Simulation summary

Within DFT-HSE06, Mg$_7$NiO$_8$(100) surface (P4/mmm) (terminated by Mg$_3$NiO$_4$ over Mg$_4$O$_4$, from the bulk band edges) is found to have a VBM depth below vacuum of 5.83 eV.

Ba$_3$Sc$_2$O$_5$S(001) surface (P4/mmm) (terminated by half a plane of S over Ba, from the bulk band edges) was studied in DFT-r2SCAN, where its VBM depth below vacuum equals 5.10 eV.

Sr$_2$MnGe$_2$O$_7$(110) surface (P$\bar{4}$2$_1$m) (terminated by Sr over 2 O, from the bulk band edges) was studied in r²SCAN+U, where its VBM depth below vacuum equals 4.51 eV.

The (110) surface of Cu2Ga2Te3Se (C2) (ending in Cu over Te, from the bulk band edges) was studied in DFT-HSE06, where its VBM depth below vacuum equals 5.26 eV.

ordered BaSe$_{0.8}$S$_{0.2}$(105) surface (Immm) (terminated by Ba$_5$Se$_4$S over Ba$_5$Se$_4$S, from the bulk band edges) was studied in r²SCAN+rVV10, where its VBM depth below vacuum equals 4.62 eV.

Within r²SCAN+U+rVV10, the (110) surface of CrF4 (C2/c) (ending in F over F, F, F, F and F, from the bulk band edges) is found to have a VBM depth below vacuum of 9.39 eV.

Within DFT-r2SCAN, the (001) surface of LaSbO4 (P21/c) (ending in O over LaO, from the bulk band edges) is found to have a VBM depth below vacuum of 6.05 eV.

YSc$_3$(BO$_3$)$_4$(010) surface (P$\bar{1}$) (terminated by O over O and Sc$_2$B$_2$O$_2$, from the bulk band edges) was studied in DFT-HSE06, where its VBM depth below vacuum equals 8.29 eV.

Ba$_2$FeTaO$_6$(111) surface (Fm$\bar{3}$m) (terminated by half a plane of Fe over BaO$_3$, from the bulk band edges) was studied in DFT-HSE06, where its VBM depth below vacuum equals 4.93 eV.

A (210) slab of clausthalite (PbSe) (terminated by PbSe over PbSe, from the bulk band edges) was studied in r²SCAN+rVV10, where its VBM depth below vacuum equals 4.52 eV.

Within DFT-HSE06, Li$_8$TaNb$_7$O$_{24}$(10$\bar{1}$0) surface (R3) (terminated by 4 O over Li$_4$Nb$_4$O$_4$, from the bulk band edges) is found to have a VBM depth below vacuum of 8.46 eV.

Ba$_3$MoO$_6$(100) surface (C2/m) (terminated by 2 O over BaMo, from the bulk band edges) was studied in DFT-r2SCAN, where its VBM depth below vacuum equals 5.21 eV.

Within DFT-HSE06, Ag$_2$GaBSe$_4$(101) surface (I$\bar{4}$) (terminated by Se over B, from the bulk band edges) is found to have a VBM depth below vacuum of 6.18 eV.

In$_4$GeSb$_2$Te(001) surface (I$\bar{4}$2m) (terminated by half a plane of In over 2 Sb, from the bulk band edges) was studied in DFT-HSE06, where its VBM depth below vacuum equals 4.63 eV.

The (201) surface of calcium ferrite-type MgAl2O4 (Pnma) (ending in Al over O, from the bulk band edges) was studied in DFT-r2SCAN, where its VBM depth below vacuum equals 8.09 eV.

Within DFT-r2SCAN, Zn$_2$SnGeAs$_4$(110) surface (I$\bar{4}$) (terminated by ZnSnAs$_2$ over As, from the bulk band edges) is found to have a VBM depth below vacuum of 5.00 eV.

Within DFT-HSE06, Ca$_5$CoO$_6$(131) surface (C2/m) (terminated by Ca$_5$CoO$_6$ over Ca$_5$CoO$_6$, from the bulk band edges) is found to have a VBM depth below vacuum of 4.62 eV.

Within DFT-HSE06, Zn$_3$BeTe$_4$(210) surface (P$\bar{4}$3m) (terminated by Be (out of ZnBe) over Te, half a plane of Zn and Te, from the bulk band edges) is found to have a VBM depth below vacuum of 5.41 eV.

BaCa$_2$Te$_3$(10$\bar{1}$0) surface (P$\bar{3}$m1) (terminated by Ca (out of CaTe) over Te (out of CaTe) and BaTe, from the bulk band edges) was studied in DFT-HSE06, where its VBM depth below vacuum equals 3.62 eV.

Within DFT-r2SCAN, Sr$_3$BCNCl$_2$(201) surface (Pnma) (terminated by SrCl (out of Sr$_2$CCl) over N, SrB, SrC (out of Sr$_2$CCl) and CCl, from the bulk band edges) is found to have a VBM depth below vacuum of 2.95 eV.

LaCuOSe(001) surface (P4/nmm) (terminated by half a plane of Cu over Se, from the bulk band edges) was studied in DFT-HSE06, where its VBM depth below vacuum equals 5.62 eV.

The (010) surface of Hf2MoO6 (P-1) (ending in Hf over O, from the bulk band edges) was studied in r²SCAN+U, where its VBM depth below vacuum equals 6.38 eV.

Ba$_2$LaInSe$_4$(10$\bar{1}$) surface (P2/m) (terminated by half a plane of BaIn over Se, from the bulk band edges) was studied in DFT-HSE06, where its VBM depth below vacuum equals 3.59 eV.

Within r²SCAN+rVV10, CuGa$_2$AsTe$_2$(100) surface (I$\bar{4}$m2) (terminated by CuGa$_2$AsTe$_2$ over CuGa$_2$AsTe$_2$, from the bulk band edges) is found to have a VBM depth below vacuum of 4.59 eV.

Within DFT-HSE06, the (1-12) surface of Ge8Se7S (P-1) (ending in 4 Se over Se3S, from the bulk band edges) is found to have a VBM depth below vacuum of 5.43 eV.

GaTi$_2$V$_2$Se$_8$(001) surface (Imm2) (terminated by 2 Se over 2 Se and 2 V, from the bulk band edges) was studied in DFT-r2SCAN, where its VBM depth below vacuum equals 5.50 eV.

Cu$_2$ScO$_4$(111) surface (C2/c) (terminated by 2 O over ScO, from the bulk band edges) was studied in DFT-r2SCAN, where its VBM depth below vacuum equals 5.81 eV.

K$_4$CdCl$_6$(11$\bar{2}$0) surface (R$\bar{3}$c) (terminated by 2 K over 2 Cl, from the bulk band edges) was studied in r²SCAN+rVV10, where its VBM depth below vacuum equals 6.30 eV.

Within DFT-HSE06, Ag$_4$Bi$_2$O$_5$(101) surface (Pnna) (terminated by BiO over O, from the bulk band edges) is found to have a VBM depth below vacuum of 5.59 eV.

Lu$_2$Si$_2$O$_7$(110) surface (C2/m) (terminated by 2 O over Lu, from the bulk band edges) was studied in DFT-HSE06, where its VBM depth below vacuum equals 8.20 eV.

Within DFT-HSE06, a (001) slab of In$_2$O(PO$_4$) (P$\bar{1}$) (terminated by O over In and In, from the bulk band edges) is found to have a VBM depth below vacuum of 6.14 eV.

The (201) surface of Li2MgBr4 (Cmmm) (ending in Li2MgBr4 over Li2MgBr4, from the bulk band edges) was studied in DFT-HSE06, where its VBM depth below vacuum equals 7.60 eV.